monoclinic LiCdGaS3 (Cc) by DFT-HSE06 → calculated bandgap 3.5 eV
triclinic Li5Ba6Cu5CdGe4Si2S24 (P1) by DFT-HSE06 → calculated bandgap 2.8 eV
orthorhombic Si2As4Se (Pnma) by HSE06+D3 → calculated bandgap 0.8 eV
BaNb7O9 (P4/mmm) by DFT-r2SCAN → calculated bandgap 0.0 eV
trigonal InBrF2 (P3221) by r2SCAN+rVV10 → calculated bandgap 2.2 eV
triclinic La16Ni7VO24F16 (P1) by r2SCAN+U → calculated bandgap 1.0 eV
rhombohedral Ra2ZnTeO6 (R-3m) by DD-r2SCANH with spin-orbit coupling → calculated bandgap 4.6 eV
hexagonal K2S (P-6) by DFT-HSE06 → calculated bandgap 3.1 eV
Ba2Sc2O5 (Ima2) by DFT-HSE06 → calculated bandgap 4.2 eV
orthorhombic Ir6InSn2B3 (Pmma) by DFT-r2SCAN → calculated bandgap 0.0 eV
tetragonal Ni3Al2 (I4/mmm) by DFT-r2SCAN → calculated bandgap 0.0 eV
orthorhombic FeW17S36 (Amm2) by DFT-HSE06 → calculated bandgap 0.0 eV